DFT results

a free-standing (111) film of 5 cation layers cut from polar orthorhombic (Pca21) Hf0.5Zr0.5O2, polar axis c, Hf and Zr in alternate planes, with 1 × (O replaced by 2 F) on each face per 45 Å² cell | r²SCAN+rVV10 (remark: not checked against measurements; the k-mesh can miss a band edge) | electron affinity E_vac − E_C (bulk E_C, surface with positive bound polarization charge): 2.88 eV | bulk-based EA of the negatively polarized surface: 4.37 eV
freestanding (-101)-oriented monoclinic HfO2 (P21/c) thin film with a thickness of 8 cation layers, 35 Å² surface cell, 1 O swapped for NH on each of the top and bottom faces | one-shot HSE06 on r²SCAN+rVV10 orbitals and geometries (remark: not checked against measurements; sensitive to the arrangement of H; the k-mesh can miss a band edge) | mean electron affinity χ of the two faces, referenced to the bulk conduction band minimum: 1.38 eV
unsupported 12-cation-layer ZrO2 (110) slab cleaved from the cubic Fm-3m phase, both faces clean, not allowed to lower its symmetry | one-shot HSE06 on r²SCAN+rVV10 orbitals and geometries (remark: not checked against measurements; keeps its phase only while its symmetry is held; the k-mesh can miss a band edge) | mean electron affinity χ of the two faces, referenced to the bulk conduction band minimum: 1.25 eV